Task: estimate the r²SCAN + T-matrix and Boltzmann transport result for substitutional molybdenum on the carbon site (Mo_{C}) in 4H-carborundum (P6_3mc, no. 186) (4H polytype, hexagonal (h) C site, neutral, Mo relaxed off the site, like an interstitial beside a vacancy, averaged over directions) (remark: this method missed its lab check).
Answer: defect concentration for a 10% reduction in lattice thermal conductivity at room temperature 1.5e+18 cm^-3 and defect concentration for a 50% reduction in lattice thermal conductivity at room temperature 2.9e+19 cm^-3

Q: What does HSE06 (partly with r²SCAN force constants) + T-matrix and Boltzmann transport give for nitrogen at an interstitial site (N_{i}) in magnesia (MgO) (charge -1, no free-carrier scattering) (remark: the same calculation in r2SCAN missed its lab check on dopants that give free carriers; the defect's scattering is probably a little low)?
A: The defect concentration for a 10% reduction in lattice thermal conductivity at room temperature is 2.5e+19 cm^-3 and the defect concentration for a 50% reduction in lattice thermal conductivity at room temperature is 3.5e+20 cm^-3.

Q: What does HSE06 (partly with r²SCAN force constants) + T-matrix and Boltzmann transport give for substitutional sulfur on the oxygen site (S_{O}) in IGZO (ZnInGaO4) (R3m, no. 160) (ordered model, (1 Ga + 3 Zn)-coordinated O site, neutral, averaged over directions) (remark: the same calculation in r2SCAN missed its lab check; the real, disordered material conducts heat much less well)?
A: The defect concentration for a 10% reduction in lattice thermal conductivity at room temperature is 6.5e+19 cm^-3.

Task: estimate the r²SCAN + T-matrix and Boltzmann transport result for substitutional lithium on the aluminum site (Li_{Al}) in aluminium nitride (AlN) (neutral, 2 unpaired electrons, averaged over directions) (remark: this method missed its lab check; leaves out scattering by the defect's spin or reorientation; the change in the bonds probably reaches beyond the atoms calculated; rough, as its electronic state depends on the k-points).
Answer: defect concentration for a 10% reduction in lattice thermal conductivity at room temperature 4.9e+18 cm^-3 and defect concentration for a 50% reduction in lattice thermal conductivity at room temperature 6.1e+19 cm^-3